Calculated properties

In₂SiO₅ (Pnma, #62) / HSE / computed smallest direct gap 4.021 eV
LaCN2Cl (P21/m), -2.4% biaxial strain in the (001) plane / HSE06@PBE / computed smallest direct gap 5.516 eV
Li₅Ir₆Al intermetallic (Immm, #71) / HSE / computed band gap 0.0 eV
La₂Ir₄Si₄ON (P4/mmm, #123) / r²SCAN / volume 16 Å³ per atom
Cs₂PbF₂I₄ (I4/mmm, #139) / HSE (remark: doubtful) / hole mass (harmonic mean over directions) 0.847 m_e
hafnium vanadium telluride HfV₂Te₄ (C2/m, #12) / PET-OMat-S (machine-learned potential) (remark: not the ground state) / shear modulus (Hill average) 29.20 GPa / Young's modulus (Hill average) 72.58 GPa / Poisson's ratio (Hill average) 0.243 / longitudinal speed of sound in a polycrystal 3.458 km/s / transverse speed of sound in a polycrystal 2.015 km/s / elastic Debye temperature 224.4 K
barium aluminum oxide Ba₂Al₂O₅ (P4/mmm, #123), at 20 GPa / HSE / bulk modulus 222 GPa
beryllium silver tin selenide BeAg₂SnSe₄ (I4̄, #82) / MACE-MPA-0 (machine-learned potential) (remark: without LO-TO splitting) / top optical phonon 459 cm⁻¹
cadmium oxide CdO (Fm3̄m, #225), on the lattice of CaO / LDA / elastic constant C44 49.80 GPa / Poisson's ratio (Hill average) 0.346 / longitudinal speed of sound in a polycrystal 4.717 km/s / transverse speed of sound in a polycrystal 2.289 km/s / elastic Debye temperature 324.4 K [measured: unstrained CdO (NaCl type, Fm-3m): Debye temperature 255 K (298 K, diffraction, X-ray Debye-Waller factors)]
RuFeP4 (P2/m) / MACE-MPA-0 (machine-learned potential) / shear modulus (Hill average) 132.7 GPa / Young's modulus (Hill average) 319.6 GPa / Poisson's ratio (Hill average) 0.204 / longitudinal speed of sound in a polycrystal 7.939 km/s / transverse speed of sound in a polycrystal 4.841 km/s / elastic Debye temperature 664.9 K
hafnium titanium carbide HfTi₂C (Cmmm, #65) / WC / density of states within about 0.2 eV of the Fermi level 0.807 states/eV per atom / mean Fermi velocity 2.801 10⁵ m/s
Mn₆CAs₂ (P3̄1m, #162), at 10 GPa / r²SCAN (remark: doubtful) / volume 14 Å³ per atom
thortveitite-type Mn₂As₂O₇, spins alternating (001) planes / r²SCAN / density 4.429 g/cm³ / mean distance to the nearest neighbour 1.770 Å
rubidium potassium lithium arsenide Rb₃K₂LiAs₂ (R3̄m, #166) / PET-OMat-S+D3(BJ) (machine-learned potential) / bulk modulus 16 GPa
In7NP6 (R3m) / vdW-DF2 (remark: doubtful: it includes the strain energy of another functional's geometry) / energy of formation -0.1 eV per atom
MnRh₂Al₄ intermetallic (P4/mmm, #123) / PBEsol+DMFT / largest lasting moment of a d shell in the paramagnet 2.011 μB / largest instantaneous moment of a d shell 2.610 μB